Simulation summary

* a-InZnO (In:Zn = 1:3), O atom (neighbours Zn at 1.95 Å (which has 4 O), Zn at 1.97 Å (4 O), In at 2.17 Å (6 O), In at 2.19 Å (5 O); 2.5 Å from the defect) at interstitial H (charge -1; as H on metal; nearest metals Zn at 1.8 Å, Zn at 1.9 Å, In at 2.1 Å, Zn at 2.9 Å and Zn at 3.0 Å): r2SCAN meta-GGA (remark: such values missed their lab check; a learned potential made the glass; usually not the lowest form at this charge) ¹⁷O NMR quadrupolar coupling parameter C_Q 1.85 MHz, electric field gradient asymmetry parameter 0.16
* the reaction Mo(NH3)(CO)3* → Mo(CO)3* + NH3* on Mo/N-terminated β-Mo2N(001): optB88-vdW//rev-vdW-DF2 (remark: this method puts whole depositions too far uphill; the program warned about an electronic state) surface reaction energy ΔE, each adsorbate in its own cell 0.20 eV
* the gas-phase reaction SnH3F → SnH3 + F: CCSD(T)//PBE0-D3(BJ) enthalpy of bond dissociation at 298 K 487.9 kJ/mol
* Mo(NtBu)2(NMe2)2 adsorbed on amorphous SiO2 with 4.1 F per nm², molecular adsorption, coverage 0.69 nm⁻²: r2SCAN+rVV10 (remark: not checked against measurements; one small patch, and a learned potential made the glass; the surface is metastable, as it has a lower form) ΔE_ads (negative means binding) -0.97 eV
* a-SrTiO3, reaction Sr-O + H2O → Sr-OH + H-O of one molecule with one Sr-O bond, lowest value found among bonds of this type: r2SCAN on r2SCAN+rVV10 geometries (remark: the same calculation in r2SCAN+rVV10 missed its lab check on reaction energies; a learned potential made the glass; the search is unsure in glasses with a metal; the attacked bond doesn't fully break) ΔE_rxn (vs. free molecule + empty glass, negative = favourable) -0.95 eV
* adsorbate-free Cu(111) surface, ordered monolayer of the thiol C12H26S (R-SH → RS* + ½ H2, R = dodecyl), packing density 4.55 molecules/nm², 1 per supercell: optB88-vdW on rev-vdW-DF2 geometries (remark: not checked against measurements; without the metal adatoms that real thiolates bind) per-molecule reaction energy ΔEr (from the uncoated surface and gaseous reactant, ΔEr < 0 favorable) -2.45 eV
* wurtzite AlN [P63mc], Ge on N's site, charge +2, spin 3/2, about C3v symmetry, nucleus: N with 4 Al at 1.84 to 1.91 Å, 3.17 Å from the atom with the most spin, mean of 6 alike: HSE06 hybrid DFT isotropic part of the nitrogen-14 hyperfine tensor 3.44 MHz, ¹⁴N anisotropic hyperfine constant b (A∥ = a + 2b) 1.25 MHz, e²Qq/h (¹⁴N) 0.26 MHz, asymmetry parameter η 0.41, net spin within the atom's Voronoi cell 0.067 electrons, site-projected net spin of s character (PAW sphere) 0.004 electrons
* amorphous Ga-Zn oxide (Ga:Zn = 1:1), O atom (bonded to 1 Ga and 2 Zn; 3.74 Å from the defect) at interstitial H (charge -1; as a hydroxyl; nearest metals Ga at 2.4 Å, Zn at 2.4 Å, Ga at 2.7 Å, Ga at 2.8 Å and Ga at 2.8 Å): r2SCAN meta-GGA (remark: such values missed their lab check; a learned potential made the glass; metals trap two of the electrons, and in HSE06 such forms are almost never as stable as charge +1; includes a lasting rearrangement of the glass) ¹⁷O NMR quadrupolar coupling parameter C_Q 4.94 MHz, electric field gradient asymmetry parameter 0.60